First-principles data

Compound & Symmetry & System & Theory & Remark & E$_{surf}$ [J m-2] \\
\hline
(11$\bar{2}$1)-oriented Rb$_{2}$S$_{2}$ surface & P$\bar{6}$2m & - & r2SCAN+rVV10 & - & 0.37 \\
(10$\bar{1}$1)-oriented As$_{2}$CaZn$_{2}$ surface & P$\bar{3}$m1 & - & r2SCAN+rVV10 & - & 0.62 \\
($\bar{1}$12)-oriented AuBr$_{2}$S$_{2}$Se$_{4}$ surface & P$\bar{1}$ & - & r2SCAN+rVV10 & - & 0.23 \\
(110)-oriented MgSeTeZn surface & Pca2$_{1}$ & - & r2SCAN meta-GGA & - & 0.37 \\
(130)-oriented In$_{5}$Pd$_{2}$Sc$_{4}$ surface & Pbam & - & r2SCAN meta-GGA & - & 1.19 \\
(102)-oriented AsPSiZn surface & I2$_{1}$2$_{1}$2$_{1}$ & - & r2SCAN+rVV10 & - & 1.04 \\
(010)-oriented Fe$_{2}$Sc$_{2}$Te$_{5}$ surface & Cmc2$_{1}$ & - & r2SCAN meta-GGA & - & 0.23 \\
(10$\bar{1}$1)-oriented Cu$_{17}$Sc$_{2}$ surface & P6$_{3}$/mmc & - & r2SCAN meta-GGA & - & 1.61 \\
(203)-oriented In$_{2}$O$_{5}$Ti surface & Pnma & - & r2SCAN meta-GGA & - & 1.18 \\
(102)-oriented Cd$_{3}$Na$_{13}$ surface & Amm2 & - & r2SCAN+rVV10 & - & 0.32 \\
Zr10NiSnSb4 & I422 & (100) surface, no spin & r2SCAN meta-GGA & - & 1.43 \\
ZnSnAsP & Cc & (021) surface & r2SCAN+rVV10 & may be polar & 0.98 \\
(001)-oriented Cd$_{3}$Ti$_{4}$ surface & I4/mmm & - & r2SCAN meta-GGA & - & 1.01 \\
(11$\bar{2}$0)-oriented InIrO$_{6}$Sr$_{3}$ surface & R$\bar{3}$c & - & r2SCAN meta-GGA & - & 0.98 \\
(001)-oriented Ta$_{3}$Te$_{2}$ surface & I4/mmm & - & r2SCAN+rVV10 & - & 0.25 \\
(101)-oriented As$_{4}$GeIn$_{2}$Zn surface & I$\bar{4}$2m & - & r2SCAN+rVV10 & - & 0.82 \\